| formula | space group | system | method | remark | result |
|---|---|---|---|---|---|
| MnSr2F6 | Cmce | - | GGA-PBEsol | doubtful | electron effective mass m* 1.20 m₀ |
| ZnAlInO4 | R3m | on the lattice of InGaZnO4 | B3LYP | - | calculated Eg (direct) 3.781 eV |
| Ni7LuCa2P3 | I-4m2 | - | r²SCAN | - | density of states within about 0.4 eV of the Fermi energy 0.467 states/eV per atom; modulus of rigidity (Hill average) 58.09 GPa; E_Hill 152.0 GPa; C11 205.8 GPa; C12 80.94 GPa; C13 105.6 GPa |
| Zn3FeY4 | P4/mmm | - | HSEsol | doubtful: the cell isn't fully relaxed | V/N 22 A^3/atom |